| Crystal | Case | Method | Remark | Result |
|---|---|---|---|---|
| bare θ-TaN(0001), ending in Ta | surface Ta atom (bonded to 3 N, and to Cl of the adsorbate; level with the adsorbate-free surface's top heavy atom; one of 2 alike) beside reacted SiMe3Cl (split into C2H6Si (on Ta), CH3 (on Ta) and Cl (on Ta)), adsorbed at a surface density of 1.12 × 10¹⁴ per cm² | PBEsol ΔSCF on r²SCAN+rVV10 geometries | its lab check passed, but had no case like this; the surface is metastable, as it has a lower form; its calibration, in a metal, may not carry over; other products may be lower | Ta 4f7/2 core-level binding energy relative to EF (calibrated against one experimental peak) 22.68 eV |
| clean Ta(110) | surface Ta atom (bonded to 10 Ta, and to Cl of the adsorbate; level with the adsorbate-free surface's top heavy atom; one of 7 alike) beside reacted MoCl5 (split into Mo (on Ta) and 5 × Cl (on Ta)), adsorbed at a surface density of 0.81 × 10¹⁴ per cm² | RPBE ΔSCF on r²SCAN+rVV10 geometries | its lab check passed, but had no case like this; other products may be lower | Ta 4f7/2 core-level binding energy relative to EF (calibrated against one experimental peak) 21.93 eV; Ta 4f7/2 CLS relative to the substrate component 0.36 eV |
| amorphous Ta₂O₅ surface at a coverage of 4.7 OH per nm² | surface Ta atom (bonded to 6 O; 3.8 Å below the adsorbate-free surface's top heavy atom) beside intact adsorbed pyridine, adsorbed at a surface density of 0.79 × 10¹⁴ per cm² | r²SCAN ΔSCF on r²SCAN+rVV10 geometries | its lab check passed, but had no case like this; one small patch, and a learned potential made the glass; the surface is metastable, as it has a lower form; its calibration, in a metal, may not carry over; less sure for a transition metal in a compound | Ta 4f7/2 BE (vs. E_vac of the adsorbate-free surface, one-point calibration to experiment) 31.06 eV |
| fluorinated ZnO(101̄0) surface of wurtzite, 11.9 F per nm² | Ta atom (in Cl4Ta; bonded to 4 Cl, and to O and F of the surface) of reacted TaCl5 (split into Cl4Ta (on F, O and Zn) and Cl (on Zn)), adsorbed at a surface density of 0.75 × 10¹⁴ per cm² | HSE06 ΔSCF on r²SCAN+rVV10 geometries | its lab check passed, but had no case like this; the surface is metastable, as it has a lower form; its calibration, in a metal, may not carry over; other products may be lower; less sure, as electrons probably drifted into a level that the hole pulls down; functionals disagree widely; less sure for a transition metal in a compound | Ta 4f7/2 BE (vs. E_vac of the adsorbate-free surface, one-point calibration to experiment) 34.16 eV |
| monoclinic ZrO₂(1̄11) hydroxylated to 4.5 bridged OH groups/nm² | Ta atom (bonded to 5 Cl, and to O of the surface) of intact adsorbed TaCl5, adsorbed at a surface density of 0.75 × 10¹⁴ per cm² | HSE06 ΔSCF on r²SCAN+rVV10 geometries | its lab check passed, but had no case like this; its calibration, in a metal, may not carry over; a bond of the surface opens; less sure for a transition metal in a compound | Ta 4f7/2 BE (vs. E_vac of the adsorbate-free surface, one-point calibration to experiment) 31.33 eV |
| bare monoclinic HfO2(-111) | Ta atom (bonded to 5 N, and to O of the surface) of intact adsorbed Ta(NMe2)5, coverage 0.76 per nm² | HSE06 ΔSCF on r²SCAN+rVV10 geometries | its lab check passed, but had no case like this; partly dissociated, with a bond stretched by over 18%; its calibration, in a metal, may not carry over; less sure for a transition metal in a compound | Ta 4f7/2 BE (vs. E_vac of the adsorbate-free surface, one-point calibration to experiment) 30.38 eV |